Calculated properties

Task: estimate the DFT (PBE) result for the (001) surface of AuSb2 in Pa-3 (13.3 Å film).
Answer: density of states within about 0.2 eV of the Fermi level 0.391 states/eV per atom

Task: estimate the DFT (PBE) result for the (010) surface of TiVWN3 in Amm2 (7.1 Å film).
Answer: density of states within about 0.2 eV of the Fermi level 0.534 states/eV per atom